1. C16H32N2O9 (C2): r2SCAN+rVV10 elastic constant C44 10.3 GPa, elastic constant C55 11.1 GPa, elastic constant C66 12.9 GPa, elastic constant C15 -6.8 GPa, elastic constant C25 1.8 GPa, elastic constant C35 2.8 GPa